Simulation summary

At the r²SCAN level, Sn2Cu2Ba (P4/nmm, tetragonal) shows an E_f of -0.35 eV/atom.
At the G₀W₀@r2SCAN level, Mg3SeS2 (Cc, monoclinic) (start: r²SCAN) shows a minimum direct G0W0 band gap (r2SCAN starting point) of 5.11 eV and a direct QP gap minus fundamental QP gap (G_0W_0 from r2SCAN) of 0.00 eV.
At the r²SCAN level, PtCa2O4(110) surface (Cmmm, orthorhombic) shows a surface energy γ of 1.11 J/m2.
According to G₀W₀@r2SCAN, CdMgSi2P4 (I-4, tetragonal) has a calculated G0W0 band gap of 2.34 eV.